Computed values

A substitutional boron atom complexed with a substitutional germanium atom in silicon-I (charge -1, C3v symmetry, local vibrational mode: the highest of 2, 2-fold degenerate) was studied in HSE06 at r2SCAN's lattice, where its harmonic vibrational frequency (64-site supercell, single k-point) equals 642 cm⁻¹.

The band of the O-H stretch of OH bonded to Si (one mode per cell) at the reacting site after the step O-HfCl3* + N2H4 → O-HfCl2(NHNH2)* + HCl (earlier: HfCl4 binds at O-H and loses Cl as HCl) on α-cristobalite SiO2(101) with 4.9 single silanols per nm² (1.6 nm² cell) was studied in rev-vdW-DF2 (remark: such values missed their lab check in r2SCAN+rVV10; the product may have lower forms), where its harmonic frequency equals 3698 cm⁻¹.

Within HSE06 at r2SCAN's lattice, interstitial H next to interstitial O in alpha-Al2O3 (space group R-3c) (charge +1, C1 symmetry, local vibrational mode: the 3rd highest of 4, a bend or wag of H across its bond to O) is found to have a harmonic vibrational frequency (80-site supercell, single k-point) of 1212 cm⁻¹.

The band of the rock of CH3 bonded to C (the 2nd highest in wavenumber of 3 such; 2 modes per cell) at the reacting site after the step N-H* + Hf(NEtMe)4 → N-Hf(NEtMe)3* + HNEtMe on (0001)-oriented β-Si3N4 with 6.0 NH2 and 6.0 NH surface species per nm² (computational cell 1.5 nm² in area) was studied in r2SCAN+rVV10 (remark: such values missed their lab check in r2SCAN+rVV10; the product may have lower forms), where its intensity-weighted mean harmonic frequency equals 891 cm⁻¹ and its harmonic frequency ω of the deuterated analog (D for H) equals 729 cm⁻¹.